Simulation summary

compound & symmetry & theory & near-Fermi-level density of states (DOS, window half-width ≈ 0.2 eV) [states/eV per atom] \\
\hline
Mo2CoS4 & C2/m & PBEsol & 0.500 \\